Simulation summary

formula & space group & system & method & surface energy per unit area [J/m2] \\
\hline
Br5InNa4 & I4/m, No. 87 & (100) face, 19.2 Å film & r²SCAN & 0.17 \\
orthorhombic antiperovskite OSiSr3 & - & (100) face, 14.1 Å film & GGA-PBEsol & 0.63 \\